compound & symmetry & case & theory & remark & result \\
\hline
beta-silicon nitride & - & P incorporated on the Si sublattice adjacent to Hf incorporated on the Si sublattice, charge 0, spin 1/2, about C1 symmetry, nucleus: N with 1 P at 1.57 Å, 1 Si at 1.72 Å and 1 Hf at 2.04 Å, 2.04 Å from the atom with the most spin & hybrid DFT (HSE06) & this charge is never the stable one & isotropic ¹⁴N hyperfine coupling a 21.4 MHz; axial ¹⁴N hyperfine coupling b (A∥ = a + 2b) 0.81 MHz; quadrupole coupling eQVzz/h of ¹⁴N 2.49 MHz; field-gradient asymmetry η 0.21; net spin on the atom (in its Voronoi cell) 0.055 electrons; net s spin on the atom (in its PAW sphere) 0.006 electrons \\
ordered Hf$_{0.5}$Zr$_{0.5}$O$_{2}$ & Pc & W incorporated on the Hf sublattice adjacent to Ga incorporated on the Hf sublattice, polar orthorhombic phase, Hf and Zr in alternate (001) planes, charge -2, spin 3/2, about C1 symmetry, nucleus: Ga with 6 O at 1.93 to 2.19 Å, part of the defect, 3.52 Å from the atom with the most spin & r2SCAN on HSE06 geometries & the sign means little, as η is near 1 & quadrupole coupling eQVzz/h of ⁶⁹Ga 9.96 MHz \\
a-InGaZnO$_{4}$ (low density, 5.53 g/cc) & - & Ga atom (bonded to 4 O; 3.80 Å from the defect) at interstitial H (charge +1; as a hydroxyl; nearest metals In at 2.5 Å, In at 2.6 Å, Ga at 2.9 Å, In at 3.2 Å and In at 3.5 Å) & LAK on r2SCAN geometries & such values missed their lab check; a learned potential made the glass; the sign means little, as η is near 1 & quadrupole coupling C_Q of ⁷¹Ga -9.1 MHz \\
zinc-blende aluminum phosphide & - & O incorporated on the P sublattice, charge +1, O relaxed off the site & HSE06 (partly with r2SCAN force constants) + T-matrix & not checked against measurements; the defect's scattering is probably a little low; a charged defect's resonance can depend on the cell's size & lowest resonant phonon-scattering frequency (sharp or broad, from the scattering phase shifts) 6.4 THz \\
Si(100)-2×1 with the dangling bond of every dimer atom saturated by one F & - & etch step (*Si)2(*SiF)SiF + CF3(g) → (*Si)(*SiF)SiF(CF3) + *Si• (CF3• breaking the Si-Si back bond), 1.18 nm² cell & HSE06-D3(BJ)//r2SCAN+rVV10 & this method missed its lab check on barriers; a lower path may exist; for an etchant aimed at that atom, though a free one may go elsewhere; semilocal DFT tends to lower or remove radicals' barriers & activation barrier (from the adsorbed state) 0.60 eV; transition-state energy (relative to the separated reactants) 0.44 eV; reverse barrier 0.89 eV; overall barrier (largest rise from any state to a later one) 0.60 eV \\
reaction Ir(EtCp)(chd)* → Ir(cyclo[C(CHCH3)CHCHCHCH])(chd)* + H* on Ir(211) precovered with 5.5 H per nm² & - & 1.82 nm² cell, chd: 1,3-cyclohexadiene & rev-vdW-DF2 & - & C-H distance in the transition state (breaking bond) 1.41 Å; magnitude of the transition state's imaginary frequency (rigid slab) 630 cm-1; net Bader charge on the adsorbate in the transition state 0.01 e; zero-point correction to the forward barrier -0.14 eV \\
HfC (hafnium carbide) & Fm-3m & Nb diffusing interstitially & optB86b-vdW on r2SCAN geometries & not checked against measurements & migration barrier (in all three dimensions) 1.30 eV; solution energy at the highest saddle (against bulk Nb) 11.12 eV \\
In-Zn-O in the amorphous phase (In:Zn at. ratio 1:1) & - & O atom (bonded to 2 In and 2 Zn; 3.31 Å from the defect) at an O vacancy (charge +2; the missing O was bonded to 4 In; nearest metals In at 2.6 Å, In at 2.7 Å, In at 2.7 Å, In at 2.8 Å and Zn at 3.4 Å) & HSE06 on r2SCAN geometries & such values missed their lab check; a learned potential made the glass; includes a lasting rearrangement of the glass & quadrupole coupling C_Q of ¹⁷O 1.01 MHz \\
N_i near the SiO$_{2}$/Si$_{3}$N$_{4}$ interface & - & 5.9 Å into the amorphous Si3N4 from interface 1, bonded to 3 Si at charge +1, bonded to 3 Si at charge -1 & DFT (r2SCAN) & one site in one model; the glass itself may hold the carrier; the same calculation in HSE06 missed its lab check & transition level above valence band of amorphous Si3N4 (0/-1) 0.96 eV \\
gas-phase dissociation WO2(NEt2)2⁺ → WO(NEt2)2⁺ + O & - & - & ωB97M-V//ωB97X-D3(BJ) & not checked against measurements & dissociation energy at 0 K 5.36 eV \\
aqueous cleavage of the Si-O bond of Si(OSiH3)2(O⁻)-OSiH3 (a cluster model of SiO2 in an alkali) by HF with H3O⁺ & - & 3 further explicit waters, etchant at 1 mol/L, its parts already together, associative path & r2SCAN-D4/SMD//B3LYP-D4 & this method missed its lab check; in ωB97M-V/SMD it lies below a neighboring minimum, so is no barrier from that side & Gibbs energy of the second transition state relative to the separated reactants (H transfer, 25 °C) -49.1 kJ/mol; Gibbs energy of the third transition state relative to the separated reactants (Si-O breaks, 25 °C) -39.8 kJ/mol \\
solid Ni(C14H20Si2) (C14H20Si2 has SMILES C[Si](C)(c1ccc[cH-]1)[Si](C)(C)[c-]1cccc1) & - & molecular crystal, space group P21/c, 8 formula units per primitive cell & rev-vdW-DF2 & - & mean Ni-C bond length 2.172 Å; shortest intermolecular Si-H contact 3.09 Å; shortest intermolecular C-H contact 2.68 Å; shortest intermolecular H-H contact 2.18 Å; shortest intermolecular Ni-C contact 4.13 Å \\